When C14H16O2 (P-1) is calculated with r²SCAN+rVV10, the electron effective mass along a direction 6° from [01−1] is 5.4 m₀, the electron effective mass along a direction 27° from [011] is 8.6 m₀ and the electron eff. mass (5° off the (100) normal) is 19 m₀.

We ran r2SCAN on Li3LaSe3 (#148) and found that its m_e* in the ab plane is 0.99 m₀ and its electron effective mass along c is 7.8 m₀.

We ran r2SCAN on AgPO4 (C2/c) and found that its electron effective mass at 2° from the c axis is 2.4 m₀, its electron effective mass m_e* along the b direction is 3.2 m₀ and its electron eff. mass (2° off the (100) normal) is 28 m₀.

When Mn2NbV3O12 (#12) is calculated with r²SCAN+U, the electron effective mass m_e* along the b direction is 1.4 m₀, the electron eff. mass (2° off the (100) normal) is 2.9 m₀ and the electron effective mass at 2° from the c axis is 9.5 m₀.

When C20H17N3 (#4) is calculated with r²SCAN+rVV10, the electron m* (∥ a) is 3.5 m₀, the electron effective mass m_e* along the b direction is 8.7 m₀ and the effective electron mass along c* is 15 m₀.

When Li4BaAs2 (R-3m) is calculated with r2SCAN, the m_e* in the ab plane is 0.51 m₀ and the electron effective mass along c is 0.40 m₀.

We ran r²SCAN+rVV10 on Cs4NaPa3Se8 (#166) and found that its m_e* in the ab plane is 1.1 m₀ and its electron effective mass along c is 0.95 m₀.

We ran r²SCAN+rVV10 on CsLi2SeBr (#107) and found that its m_e* in the ab plane is 0.45 m₀ and its electron effective mass along c is 0.49 m₀.

We ran r2SCAN on La2P4O13 (lanthanum tetraphosphate) (#20) and found that its electron m* (∥ a) is 8.9 m₀.

We ran r²SCAN+rVV10 on CdZnTeSe (#9) and found that its electron eff. mass (16° off the (100) normal) is 0.11 m₀, its electron effective mass m_e* along the b direction is 0.11 m₀ and its electron effective mass at 16° from the c axis is 0.11 m₀.

We ran r²SCAN+rVV10 on Cs3AcNp2Te6 (#12) and found that its electron effective mass m_e* along the b direction is 0.36 m₀, its electron effective mass m* parallel to the reciprocal axis a* is 0.53 m₀ and its electron effective mass along c is 0.72 m₀.

We ran r2SCAN on KScW2O8 (potassium scandium tungstate) (#15) and found that its electron effective mass along a direction 2° from [10−1] is 1.3 m₀, its electron effective mass along a direction 22° from the reciprocal axis c* is 3.3 m₀ and its electron effective mass m_e* along the b direction is 18 m₀.

When TeSeO (#11) is calculated with r²SCAN+rVV10, the electron effective mass m_e* along the b direction is 0.11 m₀, the electron effective mass along a direction 17° from the reciprocal axis c* is 0.49 m₀ and the conduction-band effective mass at 17° from the a axis is 1.5 m₀.

When NiMnV4O12 (#5) is calculated with r²SCAN+U, the electron effective mass along a direction 17° from [10−1] is 3.3 m₀, the electron effective mass along a direction 15° from [101] is 9.0 m₀ and the electron effective mass m_e* along the b direction is 10 m₀.

When Ag2CuPdBr6 (#1) is calculated with r²SCAN+rVV10, the electron effective mass along a direction 13° from [1−1−1] is 4.9 m₀ and the conduction-band effective mass at 16° to the b direction is 9.0 m₀.

We ran r²SCAN+rVV10 on C23H15NO (P-1) and found that its electron effective mass along a direction 14° from [110] is 1.4 m₀, its electron effective mass along a direction 24° from [1−1−1] is 4.7 m₀ and its electron effective mass at 21° from the c axis is 16 m₀.